{"compound": "TiN(111) with a full layer of O on the sites of the next N layer and H on one O in three", "system": "band of the rock of CH3 bonded to Si (the 3rd highest in wavenumber of 3 such; one mode per cell) at the reacting site after the step O-H* + SiMe3(NMe2) → O-SiMe3* + HNMe2, slab model with a cell area of 0.9 nm²", "method": "rev-vdW-DF2", "remark": "not checked against measurements; an idealized termination; the product may have lower forms", "IR band intensity per simulation cell (electric field along the surface normal) [km/mol]": 0.0}
{"compound": "GaSb", "system": "Cu_i center, in the lowest-lying minimum on its diffusion path", "method": "HSE06 hybrid DFT", "remark": "a rival form or path lies close; not checked against measurements", "V_rel (q = +1, EF = VBM) [Å³]": 12.2, "relaxation volume at charge +1, Fermi level at the bottom of the conduction band [Å³]": 36.7}
{"compound": "ZrO2", "space_group": "Pca2_1", "system": "polar orthorhombic cell, lattice parameters b < c < a, [100] uniaxial tension, remaining stresses fully relaxed", "method": "DFT (PBEsol)", "true axial stress σt under 1% tensile strain [GPa]": 2.90, "true axial stress σt under 2.5% tensile strain [GPa]": 6.85, "true axial stress σt under 3.8% tensile strain [GPa]": 9.62, "true axial stress σt under 4.4% tensile strain [GPa]": 10.7, "true axial stress σt under 5% tensile strain [GPa]": 11.6, "true axial stress σt under 5.6% tensile strain [GPa]": 12.2}
{"compound": "amorphous Ga-Zn mixed oxide with a molar Ga-to-Zn ratio of 1:1", "system": "Ga atom (bonded to 4 O; 3.60 Å from the defect) at interstitial H (charge -1; as a hydroxyl; nearest metals Zn at 2.4 Å, Zn at 2.5 Å, Ga at 2.6 Å, Ga at 2.8 Å and Zn at 3.0 Å)", "method": "r2SCAN meta-GGA", "remark": "not checked against measurements; a learned potential made the glass; metals trap two of the electrons; includes a lasting rearrangement of the glass; without the cell's charged background, about 0.2 eV higher per unit of positive charge; with the core hole its sign may differ", "initial-state Ga 1s binding energy relative to the average for gallium in the defect-free film [eV]": 0.06, "initial-state Ga 1s core-level binding energy shift relative to the same atom in the defect-free structure [eV]": -0.09}
{"compound": "initial complex of WH3Cl2 with AlH3 on the gas-phase ligand-exchange pathway to WH4Cl + AlH2Cl", "system": "multiplicity = 2", "method": "r2SCAN-D4//ωB97X-D3(BJ)", "remark": "not checked against measurements; strong spin-orbit coupling is left out", "ΔH_298 with respect to the isolated reactants [kJ/mol]": -149.3}
{"compound": "amorphous InGaZnO4 of low density (5.53 g/cm³)", "system": "Zn atom (bonded to 4 O; 3.34 Å from the defect) at interstitial H (charge -1; as H on metal; nearest metals Ga at 1.5 Å, Ga at 2.7 Å, Ga at 2.8 Å, Ga at 3.2 Å and Zn at 3.3 Å)", "method": "r2SCAN meta-GGA", "remark": "not checked against measurements; a learned potential made the glass; usually not the lowest form at this charge; includes a lasting rearrangement of the glass; without the cell's charged background, about 0.2 eV higher per unit of positive charge; with the core hole its sign may differ", "initial-state Zn 1s binding energy relative to the average for zinc in the defect-free film [eV]": 0.10, "initial-state Zn 1s core-level binding energy shift relative to the same atom in the defect-free structure [eV]": 0.08}
{"compound": "Mo3Si", "space_group": "Pm-3n", "system": "Re migration by the vacancy mechanism, on Mo's site, paired with a vacancy of Mo", "method": "RPBE on r2SCAN geometries", "remark": "not checked against measurements", "solute–vacancy binding enthalpy at 0 K (positive when the pair is bound) [eV]": 0.17}
{"compound": "Cu", "space_group": "Fm-3m", "system": "randomly placed Ru atoms on Cu sites, 12.0 per 100 lattice sites, atoms at rest, averaged over directions", "method": "PBEsol + Kubo-Greenwood", "ρ_res [μΩ cm]": 109, "residual electrical resistivity normalized by defect concentration [μΩ cm per % of sites]": 9.1}
{"compound": "gas-phase electron-impact dissociative ionization ReCl5 + e⁻ → Cl⁺ + ReCl4 + 2e⁻", "method": "CCSD(T)//ωB97X-D3(BJ)", "remark": "not checked against measurements", "thermodynamic threshold energy at 0 K [eV]": 15.52}
{"compound": "(0001) face of beta-Si3N4 carrying 6.0 NH2 and 6.0 NH groups per square nanometer", "system": "etch step (*N)2SiF2 + HF(g) + MeOH(g) → (*N)SiF3 + *NH + CH3OH(g) (HF breaking the Si-N back bond, with MeOH as the proton's relay; once the site has reacted with 1 HF; the site also has a dative bond to *NH2), lateral cell size: 1.50 nm²", "method": "transition-state theory on r2SCAN+rVV10", "remark": "this method missed its lab check on barriers; a higher saddle may lie on the way; a lower path may exist", "log10 of the elementary-step rate constant in s⁻¹ from the adsorbed state at T = 25 °C": -9.3, "log10 of the elementary-step rate constant in s⁻¹ from the adsorbed state at T = 250 °C": 0.3, "log10 of the elementary-step rate constant in s⁻¹ from the adsorbed state at T = 600 °C": 5.5}
{"compound": "Si impurity at the bcc W Σ7 (321)[-111] symmetric tilt GB", "system": "areal solute density 1/0.94 nm⁻²", "method": "DFT (PBEsol)", "remark": "only its sign in r2SCAN was checked against measurements", "Rice-Wang change in work of separation per solute atom, solute at its most stable site on either fracture surface (negative if embrittling) [eV]": -0.88}
{"compound": "InF3 surface with (01-12) orientation", "system": "ligand transfer F* + AlCl(CH3)2 → CH3* + AlFCl(CH3), which hands CH3 to a top In atom (originally bonded to 6 F; already with 1 CH3 in place of as many F), in-plane supercell area: 1.17 nm2", "method": "HSE06-D3(BJ)//r2SCAN+rVV10", "remark": "not checked against measurements", "adsorption energy before reaction (negative if bound) [eV]": -2.38, "reaction energy from the separated reactants to the separated products, in the surface's lowest form found [eV]": -0.14}
{"compound": "low quartz (SiO2)", "system": "S_O-S_O, charge-state-specific ground-state geometry", "method": "r2SCAN meta-GGA", "remark": "not checked against measurements", "V_rel (q = +1, EF = VBM) [Å³]": 29.6, "relaxation volume at charge +1, Fermi level at the bottom of the conduction band [Å³]": 44.5}
{"compound": "amorphous In-Ga-Zn-O (In:Ga:Zn = 1:1:4)", "system": "O atom (bonded to 2 Ga and 1 Zn; 3.71 Å from the defect) at interstitial H (charge +1; as a hydroxyl; nearest metals Zn at 2.4 Å, Ga at 2.4 Å, Zn at 2.6 Å, In at 2.7 Å and Ga at 3.3 Å)", "method": "LAK on r2SCAN geometries", "remark": "such values missed their lab check; a learned potential made the glass; includes a lasting rearrangement of the glass", "C_Q (e²qQ/h) of ¹⁷O [MHz]": 5.48}
{"compound": "F⁻-induced Si-H bond rupture in the Si(GeH3)3-H cluster of SiGe, with NH4⁺, in water", "system": "3 extra explicit H2O, [preassociated etchant] = 1 M, associative mechanism", "method": "r2SCAN-D4/SMD//B3LYP-D4", "remark": "this method missed its lab check; the change with temperature is unreliable", "decadic logarithm of the Eyring–Polanyi rate per bond in s⁻¹ at 80 °C with the pre-formed etchant complex at 1 mol dm⁻³": -2.2}
{"compound": "heavily Ga-doped diamond (Fd-3m, doping concentration 1.4 × 10²¹ cm⁻³, 0.781% of C lattice sites)", "system": "regularly spaced neutral dopants, constrained to the pristine r2SCAN cell, no SO coupling", "method": "TASK on r2SCAN geometries", "remark": "not checked against measurements; its carriers are neither clearly free nor bound; the valence band edge is ill-defined", "calculated ⟨E⟩ − Ev of the majority-spin impurity band in the bandgap [eV]": 0.15, "calculated lower edge of the majority-spin in-gap impurity band relative to the VBM [eV]": -0.08, "calculated upper limit of the majority-spin band of impurity gap states above the valence-band maximum (VBM) [eV]": 0.49, "fractional occupancy f of the majority-spin impurity band within the gap [%]": 82, "dopant (Ga) contribution to the spin-majority defect band in the gap [%]": 18, "weight of the majority-spin in-gap impurity band on the neighbors of Ga [%]": 26}
{"compound": "a Si dangling bond (backed by three C) with As in place of the Si near the interface of SiO2 on the polar faces of 4H-SiC", "system": "0.8 Å into the 4H-SiC from interface 1, the Si face, (0001), of 4H-SiC against SiO2", "method": "HISS", "remark": "one site in one model; one charge is only metastable; the same calculation in HSE06 missed its lab check", "+2/+1 CTL referenced to the 4H-SiC VBM [eV]": -0.26}
{"compound": "perovskite modification of GdScO3", "system": "(111) film at 0% biaxial strain, space group Pnma, pseudocubic axes a ≤ b ≤ c, single domain at 0 K and fixed strain", "method": "DFT-LDA", "remark": "not checked against measurements; functionals give different space groups", "mean static dielectric constant ε0": 26.8, "static dielectric constant εs normal to the film plane": 25.0, "static k-value in the a direction": 29.6, "static κ along the b axis": 25.4, "zero-frequency relative permittivity for E ∥ c": 25.4}
{"compound": "gaseous Zn(CH2Ph)Cl", "system": "name: (benzyl)chlorozinc", "method": "G0W0@ωB97X-D3(BJ)//ωB97X-D3(BJ)", "ionisation energy of occupied level 1, counted from the highest, degenerate levels grouped [eV]": 8.5}
{"compound": "the aqueous cleavage of the Si-Ge bond of SiH2(GeH3)-GeH3 (a cluster model of SiGe) by HF2⁻", "system": "2 further explicit waters, etchant at 1 mol/L, associative path", "method": "ωB97M-V/SMD//B3LYP-D4", "remark": "this method missed its lab check; no saddle was found, so a constrained structure stands in for it", "relative electronic energy of TS2 (Si-Ge scission, separated reactants as zero) [kJ/mol]": 30.8}
{"compound": "MoCl5 + bare wurtzite ZnO(10-10) system", "system": "adsorbed as the whole molecule, 0.75 per square nanometre", "method": "ωB97M-V//r2SCAN+rVV10", "remark": "not checked against measurements; a bond of the surface opens", "ΔE_ads (negative means binding) [eV]": -3.91}
{"compound": "gas-phase dissociation CoCp(CO)(NMe3)⁺ → CoCp(CO)⁺ + NMe3", "method": "ωB97M-V//ωB97X-D3(BJ)", "remark": "not checked against measurements; a ground state's spin is unsure", "energy of dissociation at 0 K [eV]": 2.19}
{"compound": "amorphous In-Ga-Zn oxide (In:Ga:Zn = 1:3:6)", "system": "Ga atom (bonded to 4 O; 3.87 Å from the defect) at an O vacancy (charge 0; the missing O was bonded to 1 Ga and 2 Zn; nearest metals Zn at 1.3 Å, Ga at 1.6 Å, Ga at 2.8 Å, Zn at 2.9 Å and Zn at 3.4 Å)", "method": "r2SCAN meta-GGA", "remark": "not checked against measurements; a learned potential made the glass; with the core hole its sign may differ", "initial-state Ga 1s binding energy relative to the average for gallium in the defect-free film [eV]": 0.28, "initial-state Ga 1s core-level binding energy shift relative to the same atom in the defect-free structure [eV]": -0.07}
{"compound": "manganese substituted for nickel at the Σ11 (113)[1-10] symmetrical tilt grain boundary in fluorite-structured NiSi2", "system": "areal solute density 1/0.72 nm⁻²", "method": "r2SCAN meta-GGA", "remark": "not checked against measurements; the cut leaves faces that lie above the crystal's plain ones", "Rice-Wang change in work of separation per solute atom, solute at its most stable site on either fracture surface (negative if embrittling) [eV]": 0.23, "segregation-induced change in ideal work of fracture per unit area, solute at its most stable site on either fracture surface [J/m^2]": 0.05, "ΔE_seg,surf vs substitutional site in bulk NiSi2, most stable site on either fracture surface, negative if bound [eV]": 0.87}